Compound & Symmetry & Functional & Unscreened plasma energy of free electrons [eV] & Least unscreened plasma energy over polarisations [eV] & Lowest plasmon [eV] & Sunlight absorbed by an opaque piece [%] & Daylight through a 10 nm film [%] & Width of hyperbolic range [eV] \\
\hline
MnSe₂ & Cmce, no. 64 & r2SCAN+rVV10 & 2.02 & 1.85 & 6.02 & 55 & 33 & 0.00 \\